{"formula": "non-crystalline Al2O3 with 7.2 surface OH groups per square nanometer", "case": "reaction [C2H5O]* + Mo(NtBu)2(NMe2)2 → NMe2* + [C2H5O]Mo(NtBu)2(NMe2) (Mo(NtBu)2(NMe2)2 = bis(tert-butylimido)bis(dimethylamido)molybdenum) at a full inhibitor layer of ethanol (bound by EtOH + OH* → C2H5O* + H2O; 5.4 per nm²), less one molecule per cell,, 1.11 nm² periodic slab, gas held at 10 Pa", "xc": "transition-state theory on HSE06-D3(BJ)//r²SCAN+rVV10", "remark": "not checked against measurements; from a constrained structure, not a true saddle; one patch of a glass that a learned potential made; the constraint may raise the top; the slab has a lower form; with estimated vibrations", "log10 of the reaction probability per collision (250 °C)": -21.3}
{"formula": "non-crystalline Ta2O5 with 4.7 surface OH groups per square nanometer", "case": "reaction C4H9S* → C4H8 + S* + H* at a full inhibitor layer of butanethiol (bound by BuSH + OH* → C4H9S* + H2O; 3.1 per nm²), in-plane cell area 1.27 nm²", "xc": "transition-state theory on optB88-vdW//r²SCAN+rVV10", "remark": "r2SCAN+rVV10 missed its lab check on layers' densities and losses; one patch of a glass that a learned potential made; the slab has a lower form", "Arrhenius activation energy of the forward reaction (250 °C) [eV]": 1.70, "log10 of the rate constant of the forward reaction in s⁻¹ (250 °C)": -3.2, "log10 of the reverse rate constant in s⁻¹ (250 °C)": 8.3, "Arrhenius activation energy of desorption of the gaseous product (250 °C) [eV]": 0.54, "log10 of the rate constant of desorption of the gaseous product in s⁻¹ (250 °C)": 11.1}